Formula	Symmetry	Case	Functional	Remark	Result	experimental value
trigonal LaScNi2Sn2	P-3m1, #164	(10-10) surface, d_slab = 3.8 Å	HSE06	-	computed bandgap 0.00 eV	-
Cd4MnS4Se	I-4	(100) surface, 4.6 Å film	PBEsol	-	ionization potential (IP) 5.31 eV	-
orthorhombic BaEu2NiO5	Immm, #71	(1 0 0) surface, d_slab = 7.5 Å	r2SCAN	-	electronic DOS in a window of about ±0.2 eV centered on the Fermi energy 0.537 states/eV per atom; spin polarization ratio near the Fermi energy 100 %; largest local spin magnetic moment μ_spin 6.274 μB	-
tetragonal BaAu3Si	I4mm, #107	(1 0 0) surface, d_slab = 7.0 Å	PBEsol	-	E_surf 0.78 J/m^2	-
rhombohedral Mn3Co3Si2	R3m, #160	(11-20) surface, d_slab = 9.8 Å	r2SCAN	-	net spin moment 1.75 Bohr magnetons per atom	-
tetragonal Sc2Rh5AlB2	P4/mbm, #127	-	HSE06	-	computed HOMO-LUMO gap 0.000 eV	-
Ag2ZnSiS4	Pmn21	(010) surface, 13.8 Å film	mBEEF	-	electron affinity χ 3.47 eV	-
orthorhombic LaZn2GaGe	Imm2, #44	(0 1 0) surface, d_slab = 8.6 Å	HSE06	doubtful	electronic DOS in a window of about ±0.2 eV centered on the Fermi energy 0.397 states/eV per atom	-
trigonal NbV2Sn2S10	P-3m1, #164	Bi-on-Sn substitution, 1 out of 6	r2SCAN	-	electronic DOS in a window of about ±0.4 eV centered on the Fermi energy 0.448 states/eV per atom; spin polarization ratio near the Fermi energy 61.23 %; largest local spin magnetic moment μ_spin 1.339 μB	-
orthorhombic Mn3B4	Immm, #71	-	LDA	doubtful: it includes the strain energy of another functional's geometry	enthalpy of formation -0.44 eV per atom	formation enthalpy -236.4 kJ/mol (orthorhombic, 298 K)
hexagonal Pt2SnBi	P-6m2, #187	(11-20) surface, d_slab = 6.4 Å	r2SCAN	-	E_surf 0.89 J/m^2	-
orthorhombic Ta4Pd	Fmmm, #69	(0 1 0) surface, d_slab = 4.5 Å	r²SCAN+SOC	doubtful: it includes the strain energy of another functional's geometry	E_surf 2.43 J/m^2	-
monoclinic Y6C2PS3	C2/m, #12	(0 1 0) surface, d_slab = 11.3 Å	TM	-	work function 2.44 eV	-
orthorhombic zirconium monogermanide (ZrGe)	Pnma, #62	As-on-Ge substitution, 1 out of 16	r²SCAN+D3(BJ)	-	electronic DOS in a window of about ±0.4 eV centered on the Fermi energy 0.315 states/eV per atom	-
hexagonal LiAgC2	P-6m2, #187	(11-20) surface, d_slab = 7.5 Å	r2SCAN	-	electron affinity χ 5.51 eV	-
orthorhombic RhNi4CuAl6	Amm2, #38	neutral Ni vacancy (site 4 of 4), 24 atoms per supercell	r2SCAN	-	electronic DOS in a window of about ±0.4 eV centered on the Fermi energy 0.367 states/eV per atom	-
tetragonal Nb2MoZn	P4/mmm, #123	-	optB86b-vdW	-	electronic DOS in a window of about ±0.2 eV centered on the Fermi energy 0.515 states/eV per atom; mean Fermi velocity ⟨vF⟩ 4.167 10⁵ m/s	-
monoclinic aluminum orthoniobate (AlNbO4)	P2/c, #13	(0 0 1) surface, d_slab = 7.3 Å	TASK	-	computed smallest direct gap 3.685 eV	-
Ag7Cu2	C2/m	(100) surface, 17.3 Å film	HSE12s	-	electronic DOS in a window of about ±0.2 eV centered on the Fermi energy 0.234 states/eV per atom	-
monoclinic K2PbZrTe4	P2/m, #10	neutral Pb-on-Te antisite defect (next to 3 K, 1 Pb and 2 Zr), 32-atom cell, chemical potentials of the pure elements	rVV10	doubtful: it includes the strain energy of another functional's geometry	defect formation energy 2.64 eV	-
monoclinic MgCd2S3	Cm, #8	-	RS-DDH	-	computed max. energy gap near EF 3.273 eV; computed HOMO-LUMO gap 3.273 eV	-
tetragonal Ca2Pt3AgGe4	P-4m2, #115	neutral Pt-on-Ge antisite defect (site 1 of 3), 30 atoms per supercell	MGGAC	-	electronic DOS in a window of about ±0.4 eV centered on the Fermi energy 0.450 states/eV per atom	-
orthorhombic FeNi5	Cmmm, #65	(0 1 0) surface, d_slab = 15.6 Å	LDA	doubtful: it includes the strain energy of another functional's geometry	E_surf 3.15 J/m^2	-
CaAl2Te4	-	(100) film, about 12 Å thick (on the ordered crystal's own axes), with S for the outermost Te	HSE06	-	computed bandgap 2.71 eV	-